Simulation summary

DD-RSH-CAM gives Ca substituting for Ti in beta-Al2TiO5 [Cmcm] (1 in 6) a calculated width of the largest electronic gap close to E_F of 6.059 eV and a calculated energy separation between the highest filled and lowest empty states of 6.059 eV.